DFT results

With r2SCAN ΔSCF, we obtain for germanium on the lanthanum site adjacent to fluorine on the oxygen site in hexagonal lanthanum oxide in P-3m1, no. 164 (charge +2, on the O site with 6 La at 2.73 Å, atom: Ge with 4 O at 1.78 to 1.81 Å, part of the defect) (remark: such values missed their lab check) a Ge 2p binding energy minus that of germanium substituting for lanthanum in charge state +1 of 0.07 eV, an initial-state contribution to the Ge 2p core-level shift relative to substitutional Ge on the La site in charge state +1 of 0.06 eV and a core-hole screening contribution to the Ge 2p binding-energy shift with respect to substitutional Ge_La with charge +1 of 0.01 eV.

Calculations on germanium on the aluminum site adjacent to carbon on the nitrogen site in 2H-aluminum nitride (charge -2, atom: Ge with 1 C at 1.96 Å and 2 N at 2.06 Å, part of the defect) with HSE06 ΔSCF on r2SCAN geometries (remark: such values missed their lab check) yield a Ge 2p binding energy minus that of germanium substituting for aluminum in charge state +1 of -3.76 eV.

Calculations on palladium on the silicon site in zinc-blende Si0.5Ge0.5 (an ordered alloy, charge -2, atom: Ge with 3 Si at 2.35 to 2.40 Å and 1 Pd at 2.39 Å, 2.4 Å from the defect) with r2SCAN ΔSCF (remark: such values missed their lab check; the ground state's spin is unsure; one k-point can split like atoms by about 0.3 eV) yield a Ge 2p core-level shift relative to the perfect crystal of -1.26 eV, an initial-state contribution to the Ge 2p core-level shift relative to the perfect crystal of -1.15 eV and a ΔE_B(Ge 2p) due to final-state effects (vs. the pristine host) of -0.11 eV.

With r2SCAN ΔSCF on HSE06 geometries, we obtain for a Ge atom (bonded to 3 Si at 2.40 to 2.54 Å; 2.1 Å from the defect's centre; 2.1 Å into the Si0.5Ge0.5 from the interface) at a Si vacancy (charge 0; 0.7 Å into the Si0.5Ge0.5 from the interface) in a stack of Si0.5Ge0.5 grown pseudomorphically on Si(001) (remark: atoms' shifts narrowly missed their lab check; one small model of the interface) a shift in the germanium 2p core-electron binding energy from its mean inside the pristine Si0.5Ge0.5 of -0.25 eV.

With HSE06 ΔSCF on r2SCAN geometries, we obtain for germanium on the zirconium site adjacent to calcium on the zirconium site in monoclinic zirconia (charge -2, atom: Ge with 6 O at 1.82 to 2.08 Å, part of the defect) (remark: such values missed their lab check) a Ge 2p binding energy minus that of germanium substituting for zirconium in charge state 0 of -0.46 eV.

With r2SCAN ΔSCF on HSE06 geometries, we obtain for a Ge atom (bonded to 3 Ge at 2.55 to 2.64 Å; 0.0 Å from the defect's centre; 0.3 Å into the amorphous GeO2 from the interface) at a Ge dangling bond (backed by three Ge) (charge -1; 0.3 Å into the amorphous GeO2 from the interface) in a stack of GeO2 film on the Ge(001) substrate in model 2 (remark: atoms' shifts narrowly missed their lab check; one small model of the interface) a XPS binding-energy shift of Ge 2p from the same atom's defect-free value of -1.00 eV.

With r2SCAN ΔSCF, we obtain for a vacant germanium site adjacent to phosphorus on the germanium site in hexagonal germanium dioxide (charge -1, atom: Ge with 5 O at 1.77 to 1.94 Å, 3.1 Å from the defect) (remark: such values missed their lab check) a Ge 2p core-level shift relative to the perfect crystal of -0.67 eV, an initial-state contribution to the Ge 2p core-level shift relative to the perfect crystal of -0.59 eV and a ΔE_B(Ge 2p) due to final-state effects (vs. the pristine host) of -0.08 eV.

Calculations on a substitutional silicon impurity adjacent to a substitutional silicon impurity in diamond-cubic germanium in Fd-3m, no. 227 (at the measured lattice, charge 0, atom: Ge with 1 Si at 2.41 Å and 3 Ge at 2.45 to 2.46 Å, 2.4 Å from the defect) with PBEsol ΔSCF on r2SCAN geometries (remark: such values missed their lab check; one k-point can split like atoms by about 0.3 eV) yield a Ge 2p core-level shift relative to the perfect crystal of 0.00 eV.